formula  symmetry  case  method  remark  result  observed
ordered MoS₁.₅Se₀.₅  P3m1  -  rVV10  -  m_h* (harmonic average over directions) 0.841 mₑ  -
ZrSi₃C₄  P3m1  -  PBEsol  -  m_h* (harmonic average over directions) 0.213 mₑ  -
BaSrZr2O6  P4/mmm  +4.5% shear strain between [100] and [001]  PBEsol  doubtful  m_h* (harmonic average over directions) 1.261 mₑ  -
ordered W₀.₇₅Mo₀.₂₅Se₂  Pmm2  uniaxial ε_[010] = +3%, ε_⊥ = 0  GFN1-xTB (tight binding)  doubtful  m_h* (harmonic average over directions) 1.194 mₑ  -
InSbSe₃  R3m  -  LDA  -  m_h* (harmonic average over directions) 0.287 mₑ  -
CdInAlO4  Imma  -2.4% biaxial strain in the (001) plane  PBE  doubtful  m_h* (harmonic average over directions) 1.387 mₑ  -
BiSb₃Se₄Te₂  Pm  (001) plane strained biaxially by +3%, remaining dimensions unchanged  PBE+D3(BJ)  doubtful  m_h* (harmonic average over directions) 0.194 mₑ  -
Zn₄CdMgO₆  Cm  under uniaxial strain of -2.4% in the [010] direction  mBJ  -  m_h* (harmonic average over directions) 1.152 mₑ  -
PbLi₆O₅  I4mm  -  PBE  -  m_h* (harmonic average over directions) 1.629 mₑ  -
GaScSi₂O₇  C2  -  mBJ  -  m_h* (harmonic average over directions) 2.721 mₑ  -
CrCl₂  Pnn2  -1.6% (001) biaxial strain  PBEsol  -  m_h* (harmonic average over directions) 4.945 mₑ; maximum local spin moment 3.239 Bohr magnetons; ΔE vs. the undeformed cell 0.979 meV/atom; mean biaxial stress (tension positive) -0.458 GPa  unstrained CrCl2 (distorted rutile, Pnnm): ordered moment = 3.86 μB (for Cr)
PbMgSe₂  R3m  -  RPBE+U  -  m_h* (harmonic average over directions) 0.750 mₑ  -